| Formula | Symmetry | Functional | Remark | Energy required to release solid Gd [eV per atom] |
|---|---|---|---|---|
| GdPdSn | Pnma | r2SCAN | - | 1.81 |
| monoclinic Gd₃Pd₇P₄ | C2/m, monoclinic | r2SCAN | the crystal is unstable | 2.74 |
| Gd2Pd5Pt | P4/mmm | r2SCAN | the crystal is unstable | 3.33 |
| GdPdAs | Pnma | r2SCAN | the crystal is unstable | 2.56 |